Ca2MgZn3Al4 in P-4m2 by DFT-r2SCAN → width of the hyperbolic frequency range 0.00 eV, mean ε2 over 800–2500 nm (interband only, no Drude term) 23
BaRh2 in Fd-3m by DFT-r2SCAN → interband part of Im ε(ω) at a photon energy of 0.5 eV 77, interband part of Im ε(ω) at a photon energy of 0.75 eV 64, interband part of Im ε(ω) at a photon energy of 1 eV 40, interband part of Im ε(ω) at a photon energy of 1.25 eV 20, interband part of Im ε(ω) at a photon energy of 1.5 eV 20, interband part of Im ε(ω) at a photon energy of 2 eV 22
CsRu2O8 in R-3m by DFT-r2SCAN → μ_Ru 0.20 Bohr magnetons
K₂Y₂NpSe₆ in No. 12 by r2SCAN+rVV10 → ΔHf -1.92 eV/atom